{"formula": "amorphous-phase InGaZnO4", "case": "O atom (bonded to 1 In, 1 Ga and 2 Zn at 1.84 to 2.51 Å), defect-free quenched configuration #8", "xc": "HSE06 on r2SCAN geometries", "remark": "such values missed their lab check; a learned potential made the glass", "quadrupole coupling C_Q of ¹⁷O [MHz]": 2.74}